{"compound": "In3GaAs3Sb", "space_group": "#1", "system": "neutral native arsenic interstitial (As_i), supercell of 32 atoms", "method": "HISS", "theoretical widest gap near the Fermi level [eV]": 0.465, "theoretical gap between filled and empty levels [eV]": 0.465, "net spin moment of the cell [μB]": 1, "largest spin moment on one atom [μB]": 0.233}
{"compound": "Y3Sc4AlN8", "space_group": "#3", "method": "HSE06", "theoretical widest gap near the Fermi level [eV]": 1.152, "theoretical gap between filled and empty levels [eV]": 1.152}
{"compound": "Rb2Pt3S4", "space_group": "Fmmm", "system": "neutral H interstitial, 36-atom cell", "method": "OFR2", "theoretical widest gap near the Fermi level [eV]": 0.960, "theoretical gap between filled and empty levels [eV]": 0.231}
{"compound": "beta-silicon nitride", "system": "substitutional gold impurity at the silicon site (Au_Si), on 1 of 18 sublattice sites", "method": "BEEF-vdW", "theoretical widest gap near the Fermi level [eV]": 3.004, "theoretical gap between filled and empty levels [eV]": 0.204, "experiment": "undoped Si3N4 (amorphous): band gap = 5.0 eV (stoichiometric)"}